At the LAK level, TaSiC2 [P3m1] (P3m1 order with 12% unlike pairs) (remark: doubtful: it includes the strain energy of another functional's geometry) shows an energy of formation of -0.11 eV per atom.